First-principles data

Crystal & Space group & Case & Functional & Shortest sulfur-oxygen distance [Å] & off-centre distance of sulfur from the closest ideal iridium site (vacated) [Å] \\
\hline
iridium oxide (IrO2) & P42/mnm & V_Ir–S complex, S next to 3 O & r2SCAN & 1.60 & 0.39 \\